DFT results

## Mn3ScSi2 [P6/mmm, no. 191]
DFT-r2SCAN results
electronic DOS at the Fermi energy: 0.43 per eV per atom

## Zn2Pt4TiMg [P4/mmm, no. 123]
DFT-r2SCAN results
electronic DOS at the Fermi energy: 0.34 per eV per atom

## Al2NbZr3C2 [P3m1, no. 156]
DFT-r2SCAN results
electronic DOS at the Fermi energy: 0.37 per eV per atom

## PtIr2Rh9 [P4/mmm, no. 123]
DFT-r2SCAN results
electronic DOS at the Fermi energy: 1.17 per eV per atom

## Zr3Ir2Au3 [P-62m]
DFT-r2SCAN results
electronic DOS at the Fermi energy: 0.51 per eV per atom

## Zr4YN4 [I4/m, no. 87]
DFT-r2SCAN results
electronic DOS at the Fermi energy: 0.33 per eV per atom

## Ta3RuS8 [Imm2, no. 44]
r2SCAN+rVV10 results
electronic DOS at the Fermi energy: 0.28 per eV per atom

## IrNbHf2 [P4/mmm, no. 123]
DFT-r2SCAN results
electronic DOS at the Fermi energy: 0.94 per eV per atom

## Sn3Bi8 [P-1]
r2SCAN+rVV10 results
electronic DOS at the Fermi energy: 0.46 per eV per atom

## Sn4RhNi3Sr2 [P-4m2, no. 115]
DFT-r2SCAN results
electronic DOS at the Fermi energy: 0.64 per eV per atom

## SrNiIrAl5 [Imm2]
DFT-r2SCAN results
electronic DOS at the Fermi energy: 0.39 per eV per atom

## InNiMg2Ba [P4/mmm, no. 123]
DFT-r2SCAN results
electronic DOS at the Fermi energy: 0.33 per eV per atom

## La4PCl5 [C2/m]
r2SCAN+rVV10 results
electronic DOS at the Fermi energy: 0.37 per eV per atom

## PdIr2Fe3 [P4/mmm, no. 123]
DFT-r2SCAN results
electronic DOS at the Fermi energy: 0.59 per eV per atom

## RuYLa2Ba [P4/mmm, no. 123]
DFT-r2SCAN results
electronic DOS at the Fermi energy: 0.97 per eV per atom

## Zn5MgLa2 [Cmcm, no. 63]
DFT-r2SCAN results
electronic DOS at the Fermi energy: 0.65 per eV per atom

## Zn4Rh3Ni [P4/mmm, no. 123]
DFT-r2SCAN results
electronic DOS at the Fermi energy: 0.42 per eV per atom

## Zr5Ru3 [P4/mmm]
DFT-r2SCAN results
electronic DOS at the Fermi energy: 0.65 per eV per atom

## CaAg7F12 [Immm]
DFT-r2SCAN results
electronic DOS at the Fermi energy: 0.19 per eV per atom

## RbEu2F8 [C2/m]
DFT-r2SCAN results
electronic DOS at the Fermi energy: 0.84 per eV per atom

## InPd2Tm2 [P4/mbm, no. 127]
DFT-r2SCAN results
electronic DOS at the Fermi energy: 0.46 per eV per atom

## AuCu4Ge [Imma, no. 74]
DFT-r2SCAN results
electronic DOS at the Fermi energy: 0.31 per eV per atom

## Np2Rb5F12 [P-1, no. 2]
r2SCAN+U results
electronic DOS at the Fermi energy: 0.49 per eV per atom

## RhNiCaO4 [C2/c, no. 15]
r2SCAN+U results
electronic DOS at the Fermi energy: 0.14 per eV per atom